{"formula": "Sb2O2ClBr", "case": "2D slab, uniaxial ΔL/L_0 = +2.4% along the in-plane direction orthogonal to a shortest lattice vector", "xc": "PET-OMat-S+D3(BJ) (machine-learned potential)", "energy relative to the unstrained structure [meV per atom]": 1.414, "uniaxial stress (tension positive) [N/m]": 0.711}
{"formula": "NaLiCrO4", "sg": "Cmcm, #63", "case": "+6.75% shear, axes [001] and [100]", "xc": "PET-OMat-S (machine-learned potential)", "energy relative to the unstrained structure [meV per atom]": 4.587, "shear stress [GPa]": 1.652}
{"formula": "PbZrO3", "sg": "P4mm", "case": "+1.5% biaxial strain in the (100) plane", "xc": "PW91", "energy relative to the unstrained structure [meV per atom]": 3.896, "mean in-plane stress σ_∥ (positive = tensile) [GPa]": 2.781}
{"formula": "WS2", "case": "sheet, +2% uniaxial strain in its plane, at right angles to a shortest lattice vector, other dimensions held", "xc": "MACE-MPA-0+D3(BJ) (machine-learned potential)", "energy relative to the unstrained structure [meV per atom]": 5.365, "uniaxial stress (tension positive) [N/m]": 2.908}
{"formula": "Sc4InN5", "sg": "R-3m, #166", "case": "biaxially strained by +0.8% in the (0001) plane", "xc": "SevenNet-0 (machine-learned potential)", "energy relative to the unstrained structure [meV per atom]": 1.674, "mean in-plane stress σ_∥ (positive = tensile) [GPa]": 2.864}
{"formula": "HfSnS2Se2", "case": "2D slab, uniaxially strained by +1.5% along a shortest lattice vector", "xc": "DFT (PBEsol)", "energy relative to the unstrained structure [meV per atom]": 1.729, "uniaxial stress (tension positive) [N/m]": 0.965}
{"formula": "WSSe", "sg": "P-6m2", "case": "-2.4% biaxial strain in the (0001) plane", "xc": "PET-MAD-S 1.6+D3(BJ) (machine-learned potential)", "energy relative to the unstrained structure [meV per atom]": 18.77, "mean in-plane stress σ_∥ (positive = tensile) [GPa]": -6.665}
{"formula": "GaTa", "sg": "Cmmm, #65", "case": "uniaxial strain ∥ [010]: +3%, transverse dimensions constant", "xc": "MACE-MPA-0 (machine-learned potential)", "energy relative to the unstrained structure [meV per atom]": 9.763, "σ_uniaxial (tensile > 0) [GPa]": 5.982}
{"formula": "Sc5InN6", "sg": "P2/m, #10", "case": "(001)-plane biaxial strain: +2.4%, cell clamped out of plane", "xc": "MACE-MPA-0 (machine-learned potential)", "energy relative to the unstrained structure [meV per atom]": 19.46, "mean in-plane stress σ_∥ (positive = tensile) [GPa]": 10.57}
{"formula": "W2SeTe3", "sg": "P3m1, #156", "case": "(0001)-plane biaxial strain: -2.4%, cell clamped out of plane", "xc": "SevenNet-l3i5+D3(BJ) (machine-learned potential)", "energy relative to the unstrained structure [meV per atom]": 15.79, "mean in-plane stress σ_∥ (positive = tensile) [GPa]": -4.706}
{"formula": "TaNb3N4", "sg": "Imm2, #44", "case": "(001)-plane biaxial strain: +2.4%, cell clamped out of plane", "xc": "MACE-MPA-0 (machine-learned potential)", "energy relative to the unstrained structure [meV per atom]": 30.79, "mean in-plane stress σ_∥ (positive = tensile) [GPa]": 18.07}
{"formula": "In6WO12", "sg": "R-3, #148", "case": "biaxially strained by +4.5% in the (0001) plane", "xc": "PET-OMat-S+D3(BJ) (machine-learned potential)", "energy relative to the unstrained structure [meV per atom]": 33.30, "mean in-plane stress σ_∥ (positive = tensile) [GPa]": 8.571}
{"formula": "In2GaP3", "sg": "I-4m2", "case": "-1% biaxial strain in the (110) plane", "xc": "PET-MAD-S 1.6 (machine-learned potential)", "energy relative to the unstrained structure [meV per atom]": 1.355, "mean in-plane stress σ_∥ (positive = tensile) [GPa]": -0.964}
{"formula": "CoPd", "sg": "R-3m, #166", "case": "(10-10)-plane biaxial strain: +1.5%, cell clamped out of plane", "xc": "EAM (force field)", "energy relative to the unstrained structure [meV per atom]": 7.862, "mean in-plane stress σ_∥ (positive = tensile) [GPa]": 6.197}
{"formula": "Ga2AlP3", "sg": "C222, #21", "case": "(010)-plane biaxial strain: +3%, cell clamped out of plane", "xc": "PET-OMAD-S (machine-learned potential)", "energy relative to the unstrained structure [meV per atom]": 19.07, "mean in-plane stress σ_∥ (positive = tensile) [GPa]": 4.747}
{"formula": "Sr4RhTaO8", "sg": "C2/m", "case": "+4.5% shear strain between [100] and [010]", "xc": "SevenNet-0 (machine-learned potential)", "energy relative to the unstrained structure [meV per atom]": 4.359, "shear stress [GPa]": 2.127}
{"formula": "Ge2Si", "sg": "I-4m2, #119", "case": "biaxially strained by -2% in the (110) plane", "xc": "DFT (PBEsol)", "energy relative to the unstrained structure [meV per atom]": 8.256, "mean in-plane stress σ_∥ (positive = tensile) [GPa]": -3.060}
{"formula": "IrRhCo2", "sg": "Cm, #8", "case": "+1% uniaxial strain parallel to [010]", "xc": "PET-OMat-S (machine-learned potential)", "energy relative to the unstrained structure [meV per atom]": 1.131, "σ_uniaxial (tensile > 0) [GPa]": 2.895}
{"formula": "Hf2N2O", "sg": "C2/c, #15", "case": "biaxially strained by -1% in the (001) plane", "xc": "SevenNet-0 (machine-learned potential)", "energy relative to the unstrained structure [meV per atom]": 2.795, "mean in-plane stress σ_∥ (positive = tensile) [GPa]": -3.542}
{"formula": "Sn3GeSi3", "sg": "Cm, #8", "case": "+0.75% shear, axes [001] and [010]", "xc": "DFT (r2SCAN)", "energy relative to the unstrained structure [meV per atom]": 0.222, "shear stress [GPa]": 0.362}
{"formula": "Ge2Sb4Se3Te5", "sg": "R3m, #160", "case": "(0001)-plane biaxial strain: +2.25%, cell clamped out of plane", "xc": "rev-vdW-DF2", "energy relative to the unstrained structure [meV per atom]": 8.860, "mean in-plane stress σ_∥ (positive = tensile) [GPa]": 2.091}
{"formula": "Zn2SnO4", "sg": "Pbam, #55", "case": "biaxially strained by +0.5% in the (001) plane", "xc": "rigid-ion Morse (force field)", "energy relative to the unstrained structure [meV per atom]": 0.525, "mean in-plane stress σ_∥ (positive = tensile) [GPa]": 1.478}
{"formula": "Sn3S2Se", "sg": "P-3m1, #164", "case": "-0.5% uniaxial strain parallel to [11-20]", "xc": "PET-MAD-S 1.6 (machine-learned potential)", "energy relative to the unstrained structure [meV per atom]": 0.100, "σ_uniaxial (tensile > 0) [GPa]": -0.263}
{"formula": "rock-salt ZnO", "sg": "Fm-3m", "case": "+3% biaxial strain in the (001) plane", "xc": "DFT (LDA)", "energy relative to the unstrained structure [meV per atom]": 14.50, "mean in-plane stress σ_∥ (positive = tensile) [GPa]": 7.647}